[LAK] Al2PSb (space group No. 115), +0.75% strain applied along the [001] axis: mh* (harmonic average over directions) = 0.265 m0, elastic strain energy = 0.365 meV/atom, uniaxial stress (tension positive) = 0.619 GPa
[PBEsol] MoCaO4 (space group No. 141), lattice parameters set to CaCrO4 values (remark: doubtful): mh* (harmonic average over directions) = 2.494 m0
[PBEsol] lithium niobite (NbLiO2), 16 GPa: mh* (harmonic average over directions) = 0.595 m0
[PBE] Ga3Sr3SiGe2H3 (space group No. 146): mh* (harmonic average over directions) = 0.268 m0, ΔE_mix vs. P3m1 SrGaGeH and P3m1 SrGaSiH = -0.104 meV/atom
[r2SCAN+rVV10] CdLiAs (space group No. 216), lattice parameters set to LiZnAs values: mh* (harmonic average over directions) = 0.158 m0
[PBE] AlScN2 (space group No. 156): mh* (harmonic average over directions) = 3.048 m0
[LDA] zinc-blende SiGe (space group F-43m), -0.5% biaxial strain in the (001) plane: mh* (harmonic average over directions) = 0.167 m0, elastic strain energy = 0.530 meV/atom, ⟨σ∥⟩ (tension positive) = -0.833 GPa
[PBEsol] InGaN2 (space group R-3m), on the lattice of ScGaN2 (remark: doubtful): mh* (harmonic average over directions) = 0.597 m0